HSE06 on r²SCAN geometries predicts that a Zn atom (with a share of the trapped electrons; neighbours O at 1.94, 1.99 and 1.99 Å; nearest metal In at 2.58 Å; 2.2 Å from the defect) at an O vacancy holding one H (charge -1; as H on metal; the missing O was bonded to 1 In and 3 Zn; nearest metals In at 1.4 Å, Zn at 2.2 Å, Zn at 2.4 Å, Zn at 3.0 Å and In at 3.2 Å) in a-InGaZnO4 (remark: such values missed their lab check; a learned potential made the glass; metals trap two of the electrons, and in HSE06 such forms are almost never as stable as charge +1; includes a lasting rearrangement of the glass) has a ⁶⁷Zn quadrupolar coupling constant C_Q of 11.5 MHz and a quadrupolar asymmetry of 0.40.
transition-state theory on rev-vdW-DF2//r²SCAN+rVV10 gives the reaction O-H* + Ru(tmm)(CO)3 → O-Ru(CO)3(tmm·H)* (Ru(tmm)(CO)3 = tricarbonyl(trimethylenemethane)ruthenium) at a full inhibitor layer of (dimethylamino)trimethylsilane (bound by SiMe3(NMe2) + H* → SiC3H9* + C2H7N; 2.5 per nm²) on a-Si2N2O surface with 1.7 NH2 nm⁻², 3.4 OH nm⁻² and 3.4 NH nm⁻² (supercell area 1.18 nm², p_gas = 10 Pa) (remark: not checked against measurements; from a constrained structure, not a true saddle; its edge-sharing tetrahedra may be unusually reactive; one patch of a glass that a learned potential made; the slab has a lower form; with estimated vibrations) a log10 of the rate constant from the adsorbed state in s⁻¹ at 250 °C of -24.7.
DFT-HSE06 gives an O_i-Pt_Si pair in Si (charge -1, spin 1/2, about Cs symmetry, nucleus: Si with 1 Pt at 2.29 Å and 3 Si at 2.32 to 2.40 Å, 2.29 Å from the atom with the most spin) (remark: sensitive to the k-mesh; rough, as it's sensitive to the k-mesh; the isotropic part lacks core polarization) an eigenvalue of A(²⁹Si) closest to zero of 20.3 MHz, an intermediate-magnitude principal value of the ²⁹Si hyperfine tensor of 21.3 MHz and a largest-magnitude principal value of the ²⁹Si hyperfine tensor of 21.7 MHz.
B2GP-PLYP-D3(BJ)//ωB97X-D3(BJ) gives the gas-phase ion-pair formation e⁻ + OsMe2 → OsMe⁺ + CH3⁻ + e⁻ (remark: not checked against measurements) an E_th (thermochemical, 0 K) of 10.58 eV.
DFT-r2SCAN predicts that a free-standing 0.89 nm thick (100) film of Cu (Fm-3m) (5 atomic layers) (remark: this method missed its lab check on elements' work functions) has a workfunction ϕ of 4.45 eV.
DFT-r2SCAN gives N on O's site in amorphous In-Ga-Zn oxide (In:Ga:Zn = 3:1:1) (at an O site originally bonded to Zn at 1.96 Å, Zn at 2.06 Å, In at 2.08 Å, Zn at 2.14 Å) (remark: a learned potential made the glass; not checked against measurements, and a related check on crystals missed; a single hole may be bound too weakly; one site in one model; in a larger cell the conduction band may take its electrons) an effective correlation energy U_eff of 0.58 eV.
DFT-r2SCAN gives a Ga atom (bonded to 4 O; 3.86 Å from the defect) at an O vacancy holding one H (charge -1; as H on metal; the missing O was bonded to 3 Ga; nearest metals Ga at 1.8 Å, Ga at 1.9 Å, Ga at 2.2 Å, Ga at 3.3 Å and Ga at 3.9 Å) in amorphous In-Ga oxide (In:Ga = 1:5) (remark: such values missed their lab check; a learned potential made the glass; metals trap two of the electrons, and in HSE06 such forms are almost never as stable as charge +1) a ⁷¹Ga quadrupolar coupling constant C_Q of -14.7 MHz and a quadrupolar asymmetry of 0.25.
transition-state theory with Eckart tunneling on PW6B95-D3(BJ)//ωB97X-D3(BJ) gives the homogeneous gas-phase silylation step HfCl4 + Si2H6 → Hf(SiH3)Cl3 + SiH3Cl (remark: not checked against measurements) a log₁₀[k_∞(100 °C)/(cm³ molec⁻¹ s⁻¹)] of -33.8, a log₁₀[k_∞(200 °C)/(cm³ molec⁻¹ s⁻¹)] of -29.7, a log₁₀[k_∞(300 °C)/(cm³ molec⁻¹ s⁻¹)] of -27.0 and a log₁₀[k_∞(400 °C)/(cm³ molec⁻¹ s⁻¹)] of -25.0.
r²SCAN+rVV10 gives initially clean monoclinic ZrO2(-111) with 0.8 HCl per nm² adsorbed (1.33 nm^2 surface supercell) a vacuum potential energy step change from the unmodified surface, relative to the deep-slab potential of 0.11 eV.
harmonic transition-state theory on r²SCAN+rVV10//rev-vdW-DF2 predicts that the decomposition of surface-bound Si2H6 to surface-bound SiH3SiH2 and H on Rh(111) with 9.9 coadsorbed Si atoms per nm² (cell cross-section 1.01 nm^2) (remark: the same calculation in rev-vdW-DF2 missed its lab check on clean surfaces' barriers; the slab's lower magnetic state isn't used) has a log10(k_f/s⁻¹) at 200 °C of 10.8, a log10(k_f/s⁻¹) at 300 °C of 11.0, a log10(k_f/s⁻¹) at 400 °C of 11.1, a log10 of the reverse reaction rate per site in s⁻¹ at unit coverages and 300 °C of -0.4 and a log10 of the reactive uptake coefficient per gas-surface collision at T = 300 °C of -0.9.
rev-vdW-DF2//r²SCAN+rVV10 gives the etch step CH3F(g) → CH3 (on 1 O) + F (on 1 Ti) (CH3F breaking its C-F bond) on tetragonal SrTiO3(001) exposing a bare TiO2 surface plane (1.21 nm^2 surface supercell) (remark: not checked against measurements) an intrinsic barrier from the adsorbed state of 1.62 eV, a transition state energy with respect to the separated reactants of 1.07 eV and an E_b,rev of 2.66 eV.
rev-vdW-DF2 predicts that SiH3CH3 adsorbed on Ni/Si-terminated NiSi(010) (axes b < a < c) has a shortest adsorbate-to-substrate Si–Ni bond distance of 2.32 Å, a shortest adsorbate-to-substrate H–Ni bond distance of 1.60 Å, a C-H bond length of the adsorbed species of 1.10 Å, a C-Si bond length of the adsorbed species of 1.88 Å and a longest silicon-hydrogen bond length in the adsorbate of 1.71 Å.
optB88-vdW//rev-vdW-DF2 gives the elementary step SiHI* + * → SiH* + I* on NbSi2(10-12) with Si termination (remark: not checked against measurements) a reaction energy with each species adsorbed separately of -0.70 eV.
HSE06 ΔSCF on r²SCAN+rVV10 geometries predicts that an O atom (bonded to H and C, and to Al of the surface) of intact adsorbed EtOH on amorphous Al2O3 with 7.2 OH per nm² (coverage 0.90 per nm²) (remark: one small patch, and a learned potential made the glass; the surface is metastable, as it has a lower form) has an O 1s core-electron binding energy (CEBE) from the adsorbate-free substrate's vacuum level on a scale anchored to one measured line of 539.73 eV and an O 1s CLS relative to the substrate component of 3.74 eV.
r²SCAN+rVV10 gives (Ca, Hf)-codoped GaN in the rocksalt structure (12.5% and 12.5% of cation sites, respectively) (stress-free, Ga36Ca6Hf6N48 SQS supercell, one configuration) a CN_eff(N) of 4.1 and a mean bond distance of N to its bonded neighbours of 2.061 Å.
scalar-relativistic PBE0 gives an isolated H⁰–Al⁰ atom pair (head-on impact, CM-frame energies, lowest electronic state obtained) (remark: not checked against measurements) a distance of closest approach at 1000 eV of 0.1048 Å.
RPBE predicts that Mo (Im-3m, No. 229) (under uniaxial tension along [210], all other stress components relaxed) (remark: not checked against measurements) has an engineering strain at the peak of the tensile stress–strain curve of 12.5 %.
HISS gives self-trapped holes (a peroxide at charge +2) in amorphous In-Ga oxide (In:Ga = 1:1) (on atoms within a few Å of an O site at the top of the valence band, originally bonded to Ga at 1.91 Å, In at 2.04 Å, In at 2.13 Å, Fermi level at the conduction band minimum, against the perfect film) (remark: a learned potential made the glass; not checked against measurements, and a related check on crystals missed; one site in one model) an E_form, charge state +2 of 4.83 eV.
DFT-HSE06 gives cubic perovskite NiCaH3 (crystal structure from r2SCAN) a ρλ at constant λ of 13.6 ×10⁻¹⁶ Ω m².
r²SCAN+rVV10 gives a shorted BaTiO3-based FeCAP (P4mm phase, (001) orientation) with Al(001) electrodes (17 cation planes thick, ending in TiO2, fcc Al strained to fit the film, abrupt single-domain model) (remark: the same calculation in HSE06 missed its lab check; carriers spilled into the film in r2SCAN+rVV10, so barriers and fields reflect a pinned band edge, not the interface) a φ_Bn at the interface where P points from the electrode into the film of -0.22 eV, an electron barrier Φ_e at the interface with positive bound polarization charge of -0.21 eV, a hole injection barrier at the electrode from which the polarization points away of 2.43 eV and a p-type Schottky barrier with polarisation pointing towards the interface of 2.42 eV.
transition-state theory on optB88-vdW//r²SCAN+rVV10 predicts that the reaction N-H* + TiCl4 → N-TiCl3* + HCl at a full inhibitor layer of acetylacetone (enol) (bound by Hacac + NH2* → C5H7O2* + NH3; 3.4 per nm²), less one molecule per cell, on amorphous Si3N4 with 4.3×10¹⁴ cm⁻² NH2 and 4.3×10¹⁴ cm⁻² NH (supercell area 1.16 nm², p_gas = 10 Pa) (remark: not checked against measurements; its edge-sharing tetrahedra may be unusually reactive; one patch of a glass that a learned potential made; the slab has a lower form; with estimated vibrations) has a common logarithm of the net per-site reaction rate in s⁻¹ at 150 °C, competition from other reactions ignored of -12.2, a common logarithm of the net per-site reaction rate in s⁻¹ at 250 °C, competition from other reactions ignored of -10.1 and a common logarithm of the net per-site reaction rate in s⁻¹ at 350 °C, competition from other reactions ignored of -8.6.
ωB97M-V//r²SCAN+rVV10 predicts that SiCl4 on a fluorinated bixbyite Y2O3(111) slab with 3.1 F in bridging sites per nm² (molecularly adsorbed at 0.52 per nm²) (remark: not checked against measurements; at best metastable, as a reacted form is lower in r2SCAN+rVV10) has an adsorption energy (negative if bound) of -1.79 eV.
DFT-r2SCAN predicts that Ca and Hf co-doped wurtzite Al0.75Sc0.25N (2.08% and 2.08% of cation sites, respectively) (stress-free, Al34Sc12HfCaN48 SQS supercell, one configuration) has a basal-plane static dielectric constant at fixed strain of 9.31 and an ε_∥(0) for E ∥ c at fixed strain of 12.36.
r²SCAN-D4//ωB97X-D3(BJ) predicts that the gas-phase reaction Al(CH3CH(CH3)O)(CH3)2 + Si(NH2)4 → Al(CH3)2(NH2) + Si(NH2)3(OCH(CH3)2) (second reactant: a molecular model of an amino group; surface modeled: silicon nitride) (remark: not checked against measurements) has a H(TS) − ΣH(isolated starting reactants) at 298 K for step 2 of 2 on the singlet path of -75.4 kJ/mol.
RPBE//rev-vdW-DF2 gives the elementary step CHCHCO* + * → CCHCO* + H* on Ru(0001) an E_TS − E_IS, with the adsorbed reactant as initial state of 0.40 eV.
CCSD(T)//ωB97X-D3(BJ) gives the gas-phase dissociative electron attachment e⁻ + SiMe2(NMe2) → SiMe2 + NMe2⁻ (remark: not checked against measurements) an E_th (thermochemical, 0 K) of 2.40 eV.
ωB97M-V/C-PCM//B3LYP-D4 predicts that the aqueous reaction CH3C(O)OOH + H14OSi9 (SMILES O[Si]12[SiH2][SiH]3[SiH2][SiH]([SiH2][SiH]1[SiH2]3)[SiH2]2) → CH3COOH + H14O2Si9 (SMILES O[Si]12O[SiH]3[SiH2][SiH]([SiH2][SiH]([SiH2]3)[SiH2]1)[SiH2]2) (1 molar in pure water, molecules treated as undissociated, explicit solvent omitted) (remark: checked against only a few measurements) has a ΔG_rxn at 25 °C of -509.8 kJ/mol.
optB86b-vdW predicts that a bilayer of H-MoSTe (S-Mo-Te from the bottom) on WSe2 sliding from AbA BcB to AbA CaC stacking (bottom-up stacking notation, uppercase anions, strained into a commensurate 1×1 cell) (remark: not checked against measurements; sensitive to the choice of valence shells) has an interlayer binding energy (in AbA BcB stacking) of 25.92 meV/Å², a sliding barrier (out of AbA BcB stacking) of 22.78 meV per unit cell, a sliding barrier per area (out of AbA BcB stacking) of 2.391 meV/Å², a barrier to in-plane interlayer translation out of AbA CaC stacking of 13.11 meV per unit cell and a peak interlayer shear stress (out of AbA BcB stacking) of 595 MPa.
PBE0-D3(BJ)/SMD//B3LYP-D4 predicts that the aqueous cleavage of the Si-O bond of Si(OH)3-OH by NH2OH (by its O) (3 extra explicit H2O, [etchant] = 1 M, associative pathway) (remark: this method missed its lab check) has a ΔG‡ at 25 °C (maximum rise in G from the reactants or any prior minimum) of 73.4 kJ/mol and a log10 of the per-bond transition state theory rate in s⁻¹ at 25 °C in 1 M etchant of -0.1.
PW6B95-D3(BJ)//ωB97X-D3(BJ) predicts that the gas-phase reaction MoO2Br2 + SiH3NHSiH3 → MoO(N(SiH3)2)(OH)Br2 (second reactant: a molecular model of an imide bridge; surface modeled: silicon nitride) (remark: not checked against measurements) has an activation enthalpy ΔH‡ at 298 K for the singlet pathway from isolated reactants of 93.0 kJ/mol.
DFT-r2SCAN predicts that an O atom (bonded to 2 In and 1 Ga at 1.84 to 2.13 Å) in amorphous InGaZnO_x (In/Ga/Zn molar ratio 4/2/3) (sample 1, generated by quenching, no defect introduced) (remark: such values missed their lab check; a learned potential made the glass) has a C_Q(¹⁷O) of 4.68 MHz and a quadrupolar asymmetry of 0.37.
HSE06 on r²SCAN geometries predicts that an O atom (bonded to 1 In and 3 Ga; 2.69 Å from the defect) at interstitial H (charge +1; as a hydroxyl; nearest metals Ga at 2.5 Å, Ga at 2.6 Å, In at 2.7 Å, In at 2.8 Å and In at 2.9 Å) in a-InGaO (In:Ga = 2:1) (remark: such values missed their lab check; a learned potential made the glass) has a C_Q(¹⁷O) of -2.67 MHz.